DFT results

HSE06 on r2SCAN+rVV10 geometries run on perovskite (SrTiO3)_4 containing 1 Sr-site La and 1 Ti-site Al, lowest-energy config. found, (110) film, ε_biaxial = 0%, SG P1 (remark: not checked against measurements; for one orientation of the dopants; its symmetry isn't settled) finished: calculated band gap Eg = 3.5 eV
rev-vdW-DF2 run on Zr in place of one Ru atom 2.1 Å below the Ru(0001) surface finished: Zr height above the topmost atoms of the clean surface = -1.99 Å, distance of Zr from the ideal lattice position = 0.07 Å, nearest-neighbor Zr–Ru distance = 2.64 Å, Bader net atomic charge Q(Zr) = 1.43 e, maximum host-atom displacement = 0.12 Å
r2SCAN-D4//ωB97X-D3(BJ) run on vapor-phase Ga(CF3)2 splitting into neutral Ga(CF3) and CF3 fragments (remark: not checked against measurements) finished: bond dissociation energy (BDE) at 0 K = 1.21 eV
LAK on r2SCAN geometries run on amorphous mixed oxide of indium, gallium and zinc in the atomic proportions 5:1:3, O atom (neighbours Zn at 1.95 Å (which has 4 O), Zn at 2.08 Å (5 O), In at 2.20 Å (5 O), In at 2.22 Å (6 O); 2.41 Å from the defect) at interstitial H (charge 0; as H on metal; nearest metals Zn at 1.8 Å, In at 2.0 Å, In at 2.7 Å, Zn at 2.9 Å and Zn at 3.6 Å) (remark: a learned potential made the glass; the structure isn't a minimum in HSE06; this form is never the stable one in HSE06) finished: A_iso(¹⁷O) = -49.0 MHz, ¹⁷O hyperfine principal value (smallest in magnitude) = -22.0 MHz, intermediate-magnitude principal value of the ¹⁷O hyperfine tensor = -22.0 MHz, largest-magnitude principal value of the ¹⁷O hyperfine tensor = -103 MHz
rev-vdW-DF2 run on Al(CH3)2Cl adsorbed on Al/Co-terminated CoAl(110) (remark: this method missed its lab check on binding energies; some starts fell apart, so it may be short-lived) finished: harmonic Gibbs free energy of adsorption at 10 Pa and 200 °C = -0.23 eV, harmonic Gibbs free energy of adsorption at 10 Pa and 300 °C = 0.03 eV, harmonic Gibbs free energy of adsorption at 10 Pa and 400 °C = 0.29 eV
rev-vdW-DF2 run on cyclo[CH2CH2CH2CH2CHCH]* → cyclo[CH2CH2CH2CHCHCH]* + H* on the Al-terminated (110) surface of Al3Ti (remark: this method missed its lab check) finished: forward activation barrier from the adsorbed reactant = 1.07 eV, TS energy vs. gas-phase reactant = 0.48 eV
transition-state theory on rev-vdW-DF2//r2SCAN+rVV10 run on amorphous Al2O3 with 7.2 OH/nm², reaction O-[C4H12NSi]* + MoCp2H2 → O-MoH(C5H5)2* + [C4H12NSi]H (MoCp2H2 = bis(cyclopentadienyl)dihydridomolybdenum) at a full inhibitor layer of bis(dimethylamino)dimethylsilane (bound by SiMe2(NMe2)2 + H* → SiC4H12N* + C2H7N; 1.8 per nm²), 1.11 nm² periodic slab, gas held at 10 Pa (remark: not checked against measurements; from a constrained structure, not a true saddle; one patch of a glass that a learned potential made; the separated products may be too high; the slab has a lower form; the true top may be higher; with estimated vibrations) finished: log₁₀ of the net reaction rate per surface site (s⁻¹) at 150 °C, side reactions ignored = -31.2, log₁₀ of the net reaction rate per surface site (s⁻¹) at 250 °C, side reactions ignored = -25.4, log₁₀ of the net reaction rate per surface site (s⁻¹) at 350 °C, side reactions ignored = -21.4
ωB97X-D3(BJ) run on gaseous SnHF, name: fluorohydridotin finished: harmonic wave number ν̃ of vibration 1 of 3 in order of increasing energy = 588 1/cm, harmonic wave number ν̃ of vibration 2 of 3 in order of increasing energy = 632 1/cm, harmonic wave number ν̃ of vibration 3 of 3 in order of increasing energy = 1753 1/cm
RPBE run on InP (space group F-43m, #216), periodically ordered alloy containing 1 C_P per 8 P lattice sites, neutral In8P7C supercell, space group F-43m, uniaxial tension along [111], all other stress components relaxed (remark: not checked against measurements; earlier instabilities weren't tested) finished: tensile σ_ideal (first true-stress peak) = 8.97 GPa, nominal tensile strain at the stress maximum = 13.4 %, relative change in ideal tensile strength (ITS) compared with the undoped material = -3.5 %
r2SCAN+rVV10 run on α-cristobalite SiO2(101) with 4.9 single silanols per nm², etch step (*CH2)(*O)2SiF + HF(g) + HF(g) → (*CH2)(*O)SiF2 + *OH + HF(g) (HF breaking the Si-O back bond, with a second HF as the proton's relay; CH2 in place of one of the site's O neighbours), 1.63 nm² cell finished: Si-F distance at the transition state (a bond that the reaction forms) = 1.98 Å, F-H distance at the transition state (a bond that the reaction forms) = 1.14 Å, O-H distance at the transition state (a bond that the reaction forms) = 1.06 Å, F-H distance at the transition state (a bond that the reaction breaks, shorter of two) = 1.12 Å, F-H distance at the transition state (a bond that the reaction breaks, longer of two) = 1.38 Å, scissile Si–O bond length in the transition structure = 1.75 Å
harmonic transition-state theory on r2SCAN+rVV10//rev-vdW-DF2 run on MoSi2(110) surface step SiHBr(a) → SiH(a) + Br(a) (tetragonal phase, Mo/Si-terminated) (remark: the same calculation in rev-vdW-DF2 missed its lab check on barriers) finished: log10(k1/s⁻¹), forward step, T = 200 °C = 9.0, log10(k1/s⁻¹), forward step, T = 300 °C = 9.7, log10(k1/s⁻¹), forward step, T = 400 °C = 10.2, log10 of the reverse rate coefficient in s⁻¹ per surface site at 300 °C, for unit coverages of the reacting species = 5.7
HISS + one-dimensional multiphonon theory with HSE06 coupling run on w-AlN, substitutional Cd impurity at the Al site (Cd(Al)), total spin moment of 1 μB in the 0 charge state and 0 μB in the -1 charge state (remark: from an extrapolated curve; near or past the s-wave limit, so it only shows fast capture; such values missed their lab check badly, and real capture can be far faster) finished: direct multiphonon hole capture cross-section at 300 K, charge state -1 = 2.3e-14 cm²
r2SCAN+rVV10 run on polar o-Hf0.5Zr0.5O2 with 6.25% of the cations replaced by Ti, ε = +2% (biaxial), (001) film, Hf15Zr15Ti2O64 SQS supercell, uniform P reversal along the tetragonal-mediated path (remark: not checked against measurements; the tetragonal structure is no minimum here, so the path may pass by others) finished: relative energy of the reversed state (initial state = 0, dopants not redistributed) = 3.0 meV per formula unit, spontaneous polarization Ps (half the switched charge along c) = 43.0 μC/cm2
r2SCAN meta-GGA run on pristine MgO(100), recoil ejection of O from the surface, outermost surface O, 5-fold coordinated to Mg, kicked straight out along the normal, lateral cell area 1.41 nm², 0 K finished: mean length of its O-Mg bonds to the surface (before the kick) = 2.10 Å, Bader charge on the kicked O atom before the kick = -1.67 e, average Bader charge on the bonded Mg neighbours prior to recoil = 1.67 e
scalar-relativistic MP2 run on neutral O atom interacting with a neutral I atom in vacuum, lowest-energy state found, with respect to the isolated atoms (remark: not checked against measurements) finished: two-body interaction energy at 0.5 Å separation = 857.2 eV, two-body interaction energy at 0.6 Å separation = 485.5 eV, two-body interaction energy at 0.7 Å separation = 292.6 eV, two-body interaction energy at 0.8 Å separation = 184.1 eV, two-body interaction energy at 0.9 Å separation = 116.5 eV, two-body interaction energy at 1 Å separation = 70.52 eV
HSE06 hybrid DFT run on oxygen-vacancy–hydrogen complex near the amorphous SiO2/amorphous InGaZnO4 interface (model no. 2), depth in a-InGaZnO4 = 2.1 Å, relative to interface 2 (remark: one site in one model; shallow levels aren't counted; the passivant doesn't stay bonded at the defect; its depth differs with its charge) finished: charge state stable throughout the band gap of amorphous InGaZnO4 = 3 e
RPBE//rev-vdW-DF2 run on formation of Ni(TMEDA)Cl* and AlCl3* from Ni(TMEDA)Cl2* and AlCl2* over Al/Ni-terminated NiAl(110), tmeda: tetramethylethylenediamine (remark: the saddle is only one stage's, and another may be higher; a lower minimum lies just before the saddle; DFT didn't follow the whole path) finished: ETS − EIS, with the reactants adsorbed separately as the initial state = 0.30 eV
RPBE on rescaled rev-vdW-DF2 geometries run on Sn in place of one Rh atom 3.7 Å below the Rh(100) surface (remark: the same calculation in rev-vdW-DF2 missed its lab check on pure metals) finished: substitutional defect formation energy with chemical potentials from solid α-Sn and solid Rh = -0.45 eV
HSE06 on r2SCAN geometries run on amorphous In-Ga-Zn oxide (In:Ga:Zn = 3:1:2), O atom (neighbours Ga at 1.85 Å (which has 4 O), In at 2.08 Å (5 O), In at 2.10 Å (6 O); 2.51 Å from the defect) at interstitial H (charge -1; as H on metal; nearest metals In at 1.8 Å, In at 2.1 Å, Zn at 2.6 Å, Ga at 3.1 Å and In at 3.2 Å) (remark: such values missed their lab check; a learned potential made the glass; usually not the lowest form at this charge) finished: ¹⁷O quadrupolar coupling constant C_Q = 5.31 MHz, quadrupole asymmetry parameter η = 0.17
CCSD(T)//ωB97X-D3(BJ) run on IrCl3⁻ + Cl dissociation channel of electron attachment to an isolated IrCl4 molecule (remark: not checked against measurements; a ground state's spin is unsure) finished: 0 K thermochemical limit for the reaction = -1.29 eV
r2SCAN meta-GGA run on cubic Au (space group Fm-3m, #225), migration of the O interstitial, highest saddle point along the three-dimensional migration path, O with 6 Au in its first coordination shell finished: shortest oxygen-gold distance = 2.16 Å, distance from O to the nearest ideal Au lattice site = 1.78 Å, jump length of O = 1.77 Å
optB88-vdW//rev-vdW-DF2 run on Zn(C2H5)(acac) on Mo(110), acac: acetylacetonate (remark: the same calculation in rev-vdW-DF2 missed its lab check on binding energies; some starts fell apart, so it may be short-lived) finished: harmonic Gibbs free energy of adsorption at 10 Pa and 200 °C = -1.96 eV, harmonic Gibbs free energy of adsorption at 10 Pa and 300 °C = -1.64 eV, harmonic Gibbs free energy of adsorption at 10 Pa and 400 °C = -1.32 eV
r2SCAN meta-GGA run on underdense amorphous InGaZnO4 of density 4.75 g/cm³, O atom (bonded to 2 Ga and 1 Zn; 3.38 Å from the defect) at an O vacancy holding one H (charge +1; as H on metal; the missing O was bonded to 3 In; nearest metals In at 2.0 Å, In at 2.2 Å, In at 2.3 Å, Ga at 3.2 Å and Zn at 3.6 Å) (remark: such values missed their lab check; a learned potential made the glass) finished: ¹⁷O quadrupolar coupling constant C_Q = 5.68 MHz, quadrupole asymmetry parameter η = 0.33
scalar-relativistic CCSD(T) run on an isolated pair of neutral Be and Fe atoms, lowest electronic state found, head-on collision, by centre-of-mass energy (remark: not checked against measurements) finished: minimum interatomic separation R_min in a collision at 1 eV = 1.682 Å, minimum interatomic separation R_min in a collision at 10 eV = 1.127 Å, minimum interatomic separation R_min in a collision at 30 eV = 0.881 Å, minimum interatomic separation R_min in a collision at 100 eV = 0.657 Å, minimum interatomic separation R_min in a collision at 300 eV = 0.4619 Å, minimum interatomic separation R_min in a collision at 1000 eV = 0.2884 Å
HSE06-D3(BJ)//r2SCAN+rVV10 with a ωB97M-V cluster correction run on (000-1) surface of 4H-SiC with H adsorbed on the remaining sites, reaction H(g) + SiH2Cl* → SiH2* + HCl(g) (abstraction by a radical) at a surface C atom, a neighbouring C is H-terminated, 0.98 nm² supercell (remark: not checked against measurements) finished: pre-reaction adsorption energy (negative = energetically favorable) = -0.01 eV, reaction energy after byproduct desorption, relative to the separated reactants = 0.36 eV, net energy change for adsorption plus surface reaction, starting from separated reactants and excluding product desorption = 0.20 eV, desorption energy of the gas-phase product = 0.16 eV
transition-state theory on rev-vdW-DF2//r2SCAN+rVV10 run on bare TiN(100), reaction Mo(PhEt)2 → C16H19Mo* + H* (by C-H scission, on the surface's metal atoms; Mo(PhEt)2 = bis(ethylbenzene)molybdenum) at a full inhibitor layer of pyridine (bound by pyridine → C5H4N* + ½ H2; 4.5 per nm²), less one molecule per cell,, 1.78 nm² cell, gas at 10 Pa (remark: not checked against measurements; a structure isn't fully relaxed; an unconfirmed saddle; assumes that the H is carried off; other bonds change too; with estimated vibrations) finished: log₁₀ of the net reaction rate per surface site (s⁻¹) at 150 °C, side reactions ignored = -19.4, log₁₀ of the net reaction rate per surface site (s⁻¹) at 250 °C, side reactions ignored = -16.0, log₁₀ of the net reaction rate per surface site (s⁻¹) at 350 °C, side reactions ignored = -13.7
r2SCAN meta-GGA run on beta-Si3N4, substitutional Mg impurity at the Si site (Mg(Si)), charge 0, Cs symmetry, local vibrational mode: the 4th highest of 6, mostly of atoms other than the defect's Mg, in a phonon gap (remark: its lab check passed, but had no case like this; a nearby empty level may soften the modes too much) finished: Δω_harm (²⁴Mg → ²⁶Mg at the defect Mg) = -1.9 1/cm, harmonic wavenumber shift Δν for ¹⁵N-for-¹⁴N substitution at one nitrogen atom 1.96 Å from the defect's magnesium = -16.6 1/cm
ωB97M-V//r2SCAN+rVV10 run on AlMe3 adsorbed on Si(100)-(2×1), with one NH2 and one H on each dimer, and every NH2 on the same side of the row, coverage 0.85 per nm², intact (remark: not checked against measurements; counts from the monomer, though the vapour can be largely dimers) finished: adsorption energy E_ads (negative = exothermic) = -1.38 eV
r2SCAN with HSE06 band edges run on rutile TiO2 (space group P4_2/mnm, #136), substitutional C impurity at the Ti site (C(Ti)) finished: q_max (stable charge states) = 4 e, lower end of the stable charge-state range = 0.00 e
ωB97M-V//ωB97X-D3(BJ) run on gaseous W(CO)5(NH3)⁺, cation of: amminepentacarbonyltungsten finished: ground-state multiplicity = 2
HSE06 hybrid DFT run on bixbyite In2O3 (space group Ia-3), vanadium (V, which isn't a vacancy) on In's site, on the In site with 6 O neighbours at a mean 2.19 Å, net spin 1 μB at charge +1 and 2 μB at charge 0 finished: ΔQ in the one-dimensional configuration coordinate diagram (+1/0) = 1.87 amu^½ Å, ΔR_max between charge states +1 and 0 = 0.22 Å
PBE0-D3(BJ) run on gas-phase reaction CoCp(chd) + H2 → CoH(chd) + CpH, chd: 1,3-cyclohexadiene finished: magnitude of the imaginary frequency at the transition state = 942 1/cm, internuclear distance of the partially broken H-H bond in the activated complex = 1.290 Å, breaking Co-C bond length in the transition state = 2.379 Å, TS C-H bond distance (bond being made) = 1.387 Å, TS Co-H bond distance (bond being made) = 1.479 Å